Ba2STe (R3m); PBEsol0 (remark: doubtful: it includes the strain energy of another functional's geometry); total energy with respect to the R-3m structure: 56.48 meV atom⁻¹